Si(100)-(2×1), with one H on each dimer atom, band of the wag of CH2 bonded to C and N (mixed with the umbrella of CH3 bonded to C; one mode per cell) at the reacting site after the step Si-H* + Hf(NEtMe)4 → Si-NEtMe* + HfH(NEtMe)3, 1.2 nm² cell; r²SCAN+rVV10 (remark: not checked against measurements; this method's intensities are noisy on Si and Ge, and weak ones by twofold or more; the product may have lower forms); IIR per cell (E ⊥ surface) 0.7 km/mol